Within PBEsol, Ga2AgAu2La (space group No. 164) is found to have a lowest zone-center optical phonon frequency (negative if imaginary) of 50.43 1/cm, a phonon-limited in-plane resistivity ρ_ab at 300 K of 29.48 μΩ·cm, a phonon-limited resistivity along the c axis at 300 K of 101.6 μΩ·cm, an electron-phonon coupling strength λ of 0.911 and an electron mean free path at 300 K of 3.964 nm.
GeSi4 (space group R-3m) was studied in PBEsol, where its lowest zone-center optical phonon frequency (negative if imaginary) equals 61.36 1/cm, its average lattice thermal conductivity at 300 K equals 57.91 W/m·K, its κ_lat ⊥ c at 300 K equals 67.11 W/m·K, its κ_L along the c axis at 300 K equals 39.50 W/m·K and its isotropic average of the lattice thermal conductivity tensor at 300 K in the absence of isotopic disorder equals 64.67 W/m·K. Experimentally, Si0.8Ge0.2 (alloy, Fd-3m) has a thermal conductivity of 9 W/(m K) (298 K, bulk alloy, approximate).
Within PBEsol, AlB4N5 (space group I-4) (+4.5% biaxial strain in the (001) plane) is found to have a lowest zone-center optical phonon frequency (negative if imaginary) of 423.9 1/cm, an average lattice thermal conductivity at 300 K of 99.08 W/m·K, a κ_lat ⊥ c at 300 K of 96.39 W/m·K, a κ_L along the c axis at 300 K of 104.5 W/m·K and an isotropic average of the lattice thermal conductivity tensor at 300 K in the absence of isotopic disorder of 106.1 W/m·K.
RhMoZrHf (space group No. 216) was studied in PET-OMat-S (machine-learned potential), where its lowest zone-center optical phonon frequency (negative if imaginary) equals 148.7 1/cm.
SnZr2S5Se (space group No. 156) (under an applied pressure of 3 GPa) was studied in r2SCAN+D3(BJ), where its lowest zone-center optical phonon frequency (negative if imaginary) equals 33.79 1/cm.
laughing gas (space group No. 62) was studied in r2SCAN+D3(BJ), where its lowest zone-center optical phonon frequency (negative if imaginary) equals 26.39 1/cm.
Within r2SCAN, MoWSi2C4 (space group No. 156) is found to have a lowest zone-center optical phonon frequency (negative if imaginary) of 81.30 1/cm.
Within HSE06, NiAgY (space group No. 74) (remark: doubtful: it relaxed to a cell whose proportions differ from the given one's by over 8%) is found to have a lowest zone-center optical phonon frequency (negative if imaginary) of -69.23 1/cm.
BiInBa2O6 (space group No. 225) was studied in PBEsol, where its lowest zone-center optical phonon frequency (negative if imaginary) equals -131.5 1/cm.
AlRu2Nb (space group No. 225) (uniaxial strain ∥ [001]: +1.6%) was studied in optB86b-vdW, where its lowest zone-center optical phonon frequency (negative if imaginary) equals 194.6 1/cm.
Within PBEsol, AlIn2Sc2N5 (space group No. 160) (under an applied pressure of 8 GPa) is found to have a lowest zone-center optical phonon frequency (negative if imaginary) of 90.87 1/cm, an average electronic part of the relative permittivity of 8.370, a zero-frequency electronic refractive index (directional average) of 2.893 and an optical birefringence (extraordinary minus ordinary) of -0.040.
Within r2SCAN, AlGa2N2Sb (space group No. 8) is found to have a lowest zone-center optical phonon frequency (negative if imaginary) of 71.95 1/cm.
Within r2SCAN, ceria (cerium dioxide) (space group No. 225) (uniaxial strain ∥ [001]: -0.75%) is found to have a lowest zone-center optical phonon frequency (negative if imaginary) of 273.9 1/cm, an average lattice thermal conductivity at 300 K of 15.09 W/m·K, a κ_lat ⊥ c at 300 K of 14.98 W/m·K, a κ_L along the c axis at 300 K of 15.33 W/m·K and an isotropic average of the lattice thermal conductivity tensor at 300 K in the absence of isotopic disorder of 15.12 W/m·K. In the lab, unstrained CeO2 (Fm-3m) shows a thermal conductivity of 12.1 W/(m K) (typical insulator ceramic) and a thermal conductivity of 12.1 W/(m K) (ceramic, 99+% pure, density 7.0 g/cm3).
K3GeSe3 (space group No. 12) (-1.2% isotropic strain within the (010) plane) was studied in PBEsol, where its lowest zone-center optical phonon frequency (negative if imaginary) equals 48.47 1/cm, its average electronic part of the relative permittivity equals 4.617 and its zero-frequency electronic refractive index (directional average) equals 2.149.
Cd5S4Se (space group No. 82) was studied in r2SCAN, where its lowest zone-center optical phonon frequency (negative if imaginary) equals 53.90 1/cm, its average lattice thermal conductivity at 300 K equals 9.627 W/m·K, its κ_lat ⊥ c at 300 K equals 10.12 W/m·K, its κ_L along the c axis at 300 K equals 8.644 W/m·K and its isotropic average of the lattice thermal conductivity tensor at 300 K in the absence of isotopic disorder equals 9.904 W/m·K.
PdAuZrMg (space group No. 216) was studied in r2SCAN, where its lowest zone-center optical phonon frequency (negative if imaginary) equals 64.14 1/cm.
Within rVV10, TiSnTaS6 (space group P3m1) is found to have a lowest zone-center optical phonon frequency (negative if imaginary) of 22.93 1/cm.
Within HSE06, Co3PtN (space group Pm-3m) is found to have a lowest zone-center optical phonon frequency (negative if imaginary) of 144.8 1/cm.
Cd4MgSSe4 (space group No. 44) was studied in PBEsol, where its lowest zone-center optical phonon frequency (negative if imaginary) equals 34.90 1/cm.
Zn4Cd2MgO7 (space group No. 8) (+0.5% isotropic strain within the (001) plane) was studied in PBEsol, where its lowest zone-center optical phonon frequency (negative if imaginary) equals 55.17 1/cm.
Within r2SCAN, B3 beryllium telluride (under +0.75% shear between [110] and [001]) is found to have a lowest zone-center optical phonon frequency (negative if imaginary) of 453.5 1/cm.
Within PBEsol, V2LiNaS4 (space group No. 164) is found to have a lowest zone-center optical phonon frequency (negative if imaginary) of 67.62 1/cm.
AgHTe (space group No. 11) (constrained to the NaHTe lattice) was studied in r2SCAN, where its lowest zone-center optical phonon frequency (negative if imaginary) equals 46.77 1/cm.
CdPb3Se4 (space group No. 12) was studied in r2SCAN, where its lowest zone-center optical phonon frequency (negative if imaginary) equals 44.67 1/cm.
SrBaAsI (space group No. 160) was studied in HISS, where its lowest zone-center optical phonon frequency (negative if imaginary) equals 53.89 1/cm.
Within HSE06+D3(BJ), BaBi2O4 (space group C2/m) (+2.4% biaxial strain in the (100) plane) is found to have a lowest zone-center optical phonon frequency (negative if imaginary) of 41.78 1/cm.
Within PBEsol, ZrSiC2 (space group No. 186) is found to have a lowest zone-center optical phonon frequency (negative if imaginary) of 42.51 1/cm.
CsAsH2 (space group No. 8) was studied in PBEsol, where its lowest zone-center optical phonon frequency (negative if imaginary) equals -129.5 1/cm, its average electronic part of the relative permittivity equals 4.252 and its zero-frequency electronic refractive index (directional average) equals 2.062.
Within HSE06, AlCu2Pt (space group No. 216) is found to have a lowest zone-center optical phonon frequency (negative if imaginary) of 128.4 1/cm.
ZB gallium arsenide (under +4.5% shear between [001] and [110]) was studied in GFN1-xTB (tight binding), where its lowest zone-center optical phonon frequency (negative if imaginary) equals 204.1 1/cm.
Within LDA, 2H-tungsten ditelluride (space group No. 194) (uniaxial strain ∥ [0001]: -1.6%) is found to have a lowest zone-center optical phonon frequency (negative if imaginary) of 28.87 1/cm.
Within HSE06, CaGe (space group No. 63) (+1.5% isotropic strain within the (001) plane) is found to have a lowest zone-center optical phonon frequency (negative if imaginary) of 77.12 1/cm.